compound	symmetry	theory	energy of formation [eV per atom]
Pd3Ag3Au2	Pmmm	r²SCAN	-0.1
orthorhombic thallium gold neptunium sulfide TlAuNpS3	Cmcm	r²SCAN	-1.1
K3NpO4(OH)2	Pccn	r²SCAN	-2.1
orthorhombic CeFe2Al8 intermetallic	Pbam	r²SCAN	-0.4